Simulation summary

| formula | symmetry | theory | result |
|---|---|---|---|
| In2 Se6 Zn3 | R3 | r²SCAN+rVV10 | mean force-constant self-term for Zn 95 N/m; mean force-constant self-term for In 147 N/m; mean force-constant self-term for Se 127 N/m |
| GaCrS3 | Pnma | DFT-r2SCAN | mean force-constant self-term for Ga 193 N/m; mean force-constant self-term for Cr 188 N/m; mean force-constant self-term for S 154 N/m |
| Fe5 Ni2 | I4/mmm | DFT-r2SCAN | mean force-constant self-term for Fe 177 N/m; mean force-constant self-term for Ni 126 N/m |
| H4 K2 Pd1 | I4/mmm | DFT-r2SCAN | mean force-constant self-term for K 30 N/m; mean force-constant self-term for Pd 299 N/m; mean force-constant self-term for H 77 N/m |
| La6Cu6O17 | P312 | DFT-r2SCAN | mean force-constant self-term for La 179 N/m; mean force-constant self-term for Cu 306 N/m; mean force-constant self-term for O 158 N/m |
| Sr6GaN5 | P63/mcm | DFT-r2SCAN | mean force-constant self-term for Sr 103 N/m; mean force-constant self-term for Ga 279 N/m; mean force-constant self-term for N 122 N/m |
| vanadium pentafluoride | P2$_1$2$_1$2$_1$ | r²SCAN+rVV10 | mean force-constant self-term for V 714 N/m; mean force-constant self-term for F 186 N/m |
| La2Hf2O5S2 | I4/mmm | DFT-r2SCAN | mean force-constant self-term for La 170 N/m; mean force-constant self-term for Hf 397 N/m; mean force-constant self-term for O 191 N/m; mean force-constant self-term for S 110 N/m |
| anti-K2NiF4-type Ca$_4$P$_2$O | - | DFT-r2SCAN | mean force-constant self-term for Ca 98 N/m; mean force-constant self-term for P 82 N/m; mean force-constant self-term for O 147 N/m |
| Ba3 Ir1 Na1 O6 | R$\bar{3}$c | DFT-r2SCAN | mean force-constant self-term for Na 64 N/m; mean force-constant self-term for Ba 104 N/m; mean force-constant self-term for Ir 612 N/m; mean force-constant self-term for O 139 N/m |
| yttrium pentaphosphide | P2$_1$/m | DFT-r2SCAN | mean force-constant self-term for Y 123 N/m; mean force-constant self-term for P 201 N/m |
| MgIn2SnAs4 | I-42m | r²SCAN+rVV10 | mean force-constant self-term for Mg 96 N/m; mean force-constant self-term for In 130 N/m; mean force-constant self-term for Sn 167 N/m; mean force-constant self-term for As 146 N/m |